When NH$_{3}$ adsorbed on the bare (10$\bar{1}$0) facet of Ru (molecularly adsorbed at 1.09 per nm²) is calculated with vdW-DF2, the d$_{min}$(N_ads-Ru_surf) is 2.28 angstrom.

When imidazole adsorbed on bare RuO2(110) (molecularly adsorbed at 0.85 per nm²) is calculated with r²SCAN+rVV10 (remark: the slab's magnetism is unchecked; the slab's magnetism is probably much exaggerated), the d$_{min}$(N_ads-Ru_surf) is 2.10 angstrom and the largest adsorption-induced change in C-N bond length is -0.017 angstrom.